Computed values

* La2Sc2Bi2P (I4/mmm), (100) surface, 9.7 Å film: GGA-PBEsol work function 3.3 eV
* CaAg2Ge2 (I4/mmm, No. 139), (1 0 0) facet, 6.4 Å thin film: GGA-PBEsol work function 4.1 eV